Li/1T-HfSe₂ monolayer with one upper-face Se monovacancy (one Li atom, no substrate) was studied in rev-vdW-DF2 on r2SCAN+rVV10 geometries (remark: the same calculation in r2SCAN+rVV10 missed its lab check; may not be converged), where its energy of the transition state for crossing the sheet, with the free atom as zero equals -0.85 eV and its energy relative to an adatom on the pristine sheet at the transition state for passing through equals 1.82 eV.
Within harmonic transition-state theory on optB88-vdW//rev-vdW-DF2, the SiClI* → SiCl* + I* step on the Ni-terminated δ-Ni₂Si(100) slab (axes b < a < c) (remark: the same calculation in rev-vdW-DF2 missed its lab check on barriers; an adsorbate has partly split; the saddle has no imaginary mode on a rigid slab) is found to have a log10 of the forward rate coefficient in s⁻¹ at 200 °C of 8.7, a log10 of the forward rate coefficient in s⁻¹ at 300 °C of 9.4 and a log10 of the forward rate coefficient in s⁻¹ at 400 °C of 9.9.